DFT results

Cu2Pd6B [No. 225], Li-for-Pd substitution (LiPd), 1 in 24 by r²SCAN+rVV10 (remark: doubtful) -> density of states within about 0.4 eV of the Fermi level 0.460 states/eV per atom
Nd2O2S [P-3m1], (10-11) surface, 9.0 Å film by PBEsol -> largest spin moment on one atom 2.853 μB
Zr11Y [No. 191] by r2SCAN -> density of states within about 0.4 eV of the Fermi level 1.164 states/eV per atom
CsGeBrI2 [No. 1], neutral native Br interstitial (Br(i)), 30-atom cell by HSE06 -> calculated widest gap near the Fermi level 1.099 eV, calculated gap between filled and empty levels 0.000 eV